{"formula": "Ba2Ti3Se8", "sg": "C2/m", "case": "(110) surface, 13.2 Å film", "xc": "hybrid DFT (HSE06)", "IP [eV]": 5.03}
{"formula": "LaPtSbO6", "sg": "P312", "case": "neutral Sb interstitial, 54-atom cell", "xc": "DFT (r2SCAN)", "maximum host-atom displacement [Å]": 2.072}